Task: estimate the r²SCAN ΔSCF on r²SCAN+rVV10 geometries result for a C atom (in C12H10Co2O6; bonded to O and Co; one of 4 alike) of reacted dicobalt hexacarbonyl tert-butylacetylene (rearranged) on pristine (-111) facet of m-HfO2 (surface coverage 0.76 nm⁻²) (remark: not checked against measurements; other products may be lower; less sure, as electrons probably drifted into a level that the hole pulls down).
Answer: core-level C 1s binding-energy shift (relative to C bonded to O and Co in gaseous CCTBA, a mean over 6 such atoms) 0.08 eV and final-state (screening) part of the C 1s shift (relative to C bonded to O and Co in gaseous CCTBA, a mean over 6 such atoms) -0.91 eV